Simulation summary

According to PET-MAD-S 1.6+D3(BJ) (machine-learned potential), wurtzite HgTe (P6$_{3}$mc, No. 186) has a shear modulus (VRH average) of 13.09 GPa, a VRH-averaged elastic modulus E of 35.57 GPa, a C11 of 60.55 GPa, a C12 of 36.32 GPa, a C13 of 27.02 GPa and a C33 of 76.19 GPa. When HgTe (F-43m) is measured, the shear modulus is 14.6 GPa (290 K, Hill average from single-crystal stiffnesses) and the Young's modulus is 39.4 GPa (290 K, Hill average from single-crystal stiffnesses).

At the WC level, ordered Cs$_{0.5}$Li$_{0.5}$Cl$_{0.5}$Br$_{0.5}$ (R3m, No. 160) (at 1 GPa) shows an electron effective mass of 0.41 m₀.

At the LAK level, ordered Ba$_{0.5}$Sr$_{0.5}$Hf$_{0.5}$Zr$_{0.5}$O$_{3}$ (F$\bar{4}$3m, No. 216) shows an electron effective mass of 0.53 m₀.

According to DFT (LDA), ordered AlAs$_{0.5}$Sb$_{0.5}$ (R3m, No. 160) has a lowest q = 0 optical phonon frequency ν$_{opt}$ (minus sign if imaginary) of 60.56 cm⁻¹.